First-principles data

compound  symmetry  method  result
In3Ga4AlAs8  Pm  PET-OMAD-S (machine-learned potential)  Debye temperature ΘD from the average sound velocity 275.4 K
hexagonal indium tin oxide (In₂SnO)  #194  DFT-PBEsol  density of states within about 0.2 eV of the Fermi energy 0.351 states/eV per atom
Hf2Cu2PbSiAs2  P-4m2  DFT-PBEsol  lowest zone-centre optic mode frequency (negative when imaginary) 57.50 cm-1
K2NaTa3O9  P-3m1  DD-RSH-CAM  theoretical E_gap 4.3 eV